We ran RPBE on Cu at the Σ5 symmetric tilt GB in bcc Mo with boundary plane (210) and tilt axis [001] (areal solute density 1.13 atoms/nm²) (remark: the same calculation in r2SCAN missed its lab check) and found that its min. E_seg, E(most stable segregation site) − E(most stable site in bulk Mo) is -0.90 eV.